With r2SCAN, we obtain for the carbon interstitial (C_i) in the vicinity of the SiO2–4H-SiC(1-100) interface (located 0.6 Å from interface 2 within a-SiO2, at q = +2 bonded to 1 C + 1 O, at q = -2 bonded to 1 C + 2 Si) (remark: one site in one model; shallow levels aren't counted) a stable charge state at the VBM of 4H-SiC of 2 e and a lowest-formation-energy charge state at the 4H-SiC conduction band minimum of -1 e.